Computed values

r2SCAN meta-GGA predicts that In5SnSb2AsTe (P1) (+3% biaxial strain in the (001) plane) has a longest distance from Sb to its first shell of neighbours of 2.913 Å and a strain normal to the (001) plane of -2.604 %.

HSE06 hybrid DFT gives Be<sub>3</sub>HgSe<sub>4</sub> (P-43m) an elastic constant C44 of 44.09 GPa, a Poisson's ratio (Hill average) of 0.282, a longitudinal speed of sound in a polycrystal of 4.607 km/s, a transverse speed of sound in a polycrystal of 2.539 km/s and an elastic Debye temperature of 311.1 K.